First-principles data

Within DFT (PBE), Cr$_{6}$Ge$_{4}$Sn$_{2}$Ta (#191) is found to have a largest atomic spin magnetic moment of 0.000 Bohr magnetons.